r²SCAN+rVV10 gives Cu2SnTaTe5 (space group C2221, No. 20) a mean atomic volume of 29.5 Å³ per atom.
r2SCAN meta-GGA gives Ga5C4 (space group P21, No. 4) a density ρ of 4.79 g cm⁻³, an E_compound − E_competing phases of 43 meV per atom, a cohesive energy per atom of 4.92 eV/atom and a DOS(EF) of 0.14 per eV per atom.
r²SCAN+U gives AgCrVO4 (space group P4/nmm, No. 129) a formation energy from the elements of -1.72 eV/atom.
r²SCAN+rVV10 gives Y2P2Se6 (space group P21, No. 4) (non-spin-polarized) a computed direct band gap of 0.98 eV.
r2SCAN meta-GGA gives Ti5MnSb3(0001) (space group P63/mcm, No. 193) an E_surf of 1.19 J/m^2.
r²SCAN+DMFT at 600 K, paramagnetic predicts that KCrN2 (space group R32, No. 155) (double counting: following, bands: r2scan, kelvin: 600) has a paramagnetic DMFT band gap of 0.0 eV, a DMFT mass enhancement 1/Z of 1.20, a γ per formula unit (DMFT) of 5.0 mJ/(mol K²), a maximum persistent local magnetic moment along one axis in the paramagnetic state (DMFT) of 0.20 Bohr magnetons and a maximum DMFT instantaneous local moment √⟨m_z²⟩ of 1.77 Bohr magnetons.
r²SCAN+rVV10 gives Au2WSiTe5 (space group P-1, No. 2) a mean atomic volume of 27.2 Å³ per atom.
r²SCAN+rVV10 gives PBr5 (space group P4/nmm, No. 129) a formation energy from the elements of -0.33 eV/atom. Experimentally, PBr5 (Pbcm) has a formation enthalpy of -269.9 kJ/mol (298.15 K).
r²SCAN+U gives LiMn2O4 (space group P41, No. 76) a density ρ of 4.26 g cm⁻³. In the lab, LiMn2O4 (Fd-3m) shows a density of 4.31 g/cm³.
a fit to the RPA's screening (on r²SCAN's bands) gives post-perovskite MgGeO3 an inverse screening length of 1.51 Å⁻¹.
r2SCAN meta-GGA predicts that CrN2 (space group P-6m2, No. 187) has a density ρ of 5.69 g cm⁻³, an E_compound − E_competing phases of 259 meV per atom and a cohesive energy per atom of 4.67 eV/atom.
HSE06 hybrid DFT predicts that ZrSn2O4 (space group P4/mmm, No. 123) has a computed Eg of 2.66 eV.